Computed values

Formula; System; Method; Remark; Initial-state chemical shift of the In 1s binding energy from its mean in the defect-free film [eV]; Initial-state chemical shift of the In 1s XPS binding energy from the same atom's defect-free value [eV]
non-crystalline In-Ga oxide of metal composition In:Ga = 2:1; "In atom (bonded to 6 O; 2.75 Å from the defect) at interstitial H (charge +1; as a hydroxyl; nearest metals In at 2.5 Å, In at 2.7 Å, Ga at 2.7 Å, In at 2.7 Å and In at 2.9 Å)"; DFT-r2SCAN; "not checked against measurements; a learned potential made the glass; without the cell's charged background, about 0.2 eV higher per unit of positive charge; with the core hole its sign may differ"; 0.37; 0.36
amorphous In-Ga-Zn oxide (In:Ga:Zn = 4:1:1); "In atom (bonded to 5 O; 2.61 Å from the defect) at interstitial H (charge +1; as a hydroxyl; nearest metals Zn at 2.3 Å, Ga at 2.5 Å, In at 2.6 Å, In at 3.4 Å and In at 3.4 Å)"; DFT-r2SCAN; "not checked against measurements; a learned potential made the glass; includes a lasting rearrangement of the glass; without the cell's charged background, about 0.2 eV higher per unit of positive charge; with the core hole its sign may differ"; 0.10; 0.11